* clean NiSi(010) (Pnma setting, b the shortest axis), C atom (bonded to 3 C) of intact adsorbed Pt(MeCp)Me3, coverage 0.89 per nm²: r2SCAN ΔSCF on r2SCAN+rVV10 geometries (remark: not checked against measurements; the thin slab distorts; the surface is metastable, as it has a lower form; partly dissociated, with a bond stretched by over 18%; at best metastable, as a reacted form is lower) core-level C 1s binding-energy shift (relative to C bonded to 3 C and Pt in gaseous Pt(MeCp)Me3, after adding the adsorbate-free surface's work function) -1.37 eV, initial-state part of the C 1s shift (relative to C bonded to 3 C and Pt in gaseous Pt(MeCp)Me3, after adding the adsorbate-free surface's work function) 0.39 eV, final-state (screening) part of the C 1s shift (relative to C bonded to 3 C and Pt in gaseous Pt(MeCp)Me3, after adding the adsorbate-free surface's work function) -1.76 eV
* amorphous Al2O3 with 7.2 OH per nm², C atom (bonded to 2 C and N) of intact adsorbed aniline, coverage 0.90 per nm²: PBEsol ΔSCF on r2SCAN+rVV10 geometries (remark: not checked against measurements; one small patch, and a learned potential made the glass; the surface is metastable, as it has a lower form) C 1s binding energy shift vs. C bound to N and 2 C in gaseous aniline 0.12 eV
* Cl–Si(111) (one Si–Cl bond per top-layer atom), C atom (in CH3; bonded to 3 H, and to Si of the surface) of reacted AlMe3 (split into C2H6AlCl (with Cl from the slab, with no bond to the surface) and CH3 (on Si)), coverage 0.87 per nm²: PBEsol ΔSCF on r2SCAN+rVV10 geometries (remark: not checked against measurements; other products may be lower) C 1s core-level shift with respect to C bound to 3 H and Al in gaseous TMA -0.38 eV
* (101) face of alpha-cristobalite SiO2 carrying 4.9 hydroxyls per square nanometre as single silanols, C atom (in C4H14N3Sn; bonded to 3 H and N; one of 4 alike) of the adsorbed product of the step O-Sn(NMe2)3* + NH3 → O-Sn(NH2)(NMe2)2* + HNMe2 (earlier: Sn(NMe2)4 binds at O-H and loses NMe2 as HNMe2), coverage 0.61 per nm²: r2SCAN ΔSCF on r2SCAN+rVV10 geometries (remark: not checked against measurements; the product may have lower forms) C 1s CLS w.r.t. C coordinated to 3 H and 1 N in a free Sn(NMe2)4 molecule 0.37 eV, C 1s core-level shift in the initial-state approximation, referenced to C bonded to 3 H and N in gaseous tetrakis(dimethylamino)tin 0.90 eV, final-state (screening) part of the C 1s shift (relative to C bonded to 3 H and N in gaseous Sn(NMe2)4) -0.53 eV
* bare W(110) surface, C atom (in C4H4; bonded to H and 2 C, and to W of the surface) of reacted thiophene (split into C4H4 (on W) and S (on W)), coverage 0.88 per nm²: PBEsol ΔSCF on r2SCAN+rVV10 geometries (remark: not checked against measurements; other products may be lower) core-level C 1s binding-energy shift (relative to C bonded to H and 2 C in gaseous thiophene, after adding the adsorbate-free surface's work function) -1.44 eV
* amorphous HfO2 with 6.7 OH per nm², C atom (bonded to 4 C) of intact adsorbed tBuCOOH, coverage 0.84 per nm²: PBEsol ΔSCF on r2SCAN+rVV10 geometries (remark: not checked against measurements; one small patch, and a learned potential made the glass; at best metastable, as a reacted form is lower) core-level C 1s binding-energy shift (relative to C bonded to 4 C in gaseous tBuCOOH) -0.84 eV
* bare RuAl(110), C atom (bonded to 3 H and Si; one of 2 alike) of intact adsorbed SiMe2(NMe2)2, coverage 1.00 per nm²: r2SCAN ΔSCF on r2SCAN+rVV10 geometries (remark: not checked against measurements; the hole is probably overscreened in this small cell) C 1s XPS chemical shift vs. C bonded to 3 H and Si in BDMADMS vapor with the adsorbate-free surface's work function added -0.30 eV, final-state (screening) part of the C 1s shift (relative to C bonded to 3 H and Si in gaseous SiMe2(NMe2)2, after adding the adsorbate-free surface's work function) -2.07 eV
* SiO2 on (11-20) 4H-SiC, added C atom (bonded to 1 C at 1.47 Å and 3 Si at 1.70 to 2.06 Å; 6.5 Å into the 4H-SiC from the interface) at interstitial C (charge -2; 6.5 Å into the 4H-SiC from the interface) in a stack: HSE06 ΔSCF (remark: atoms' shifts narrowly missed their lab check; one small model of the interface) ΔEB(C 1s) relative to the mean EB inside the 4H-SiC without the defect -2.76 eV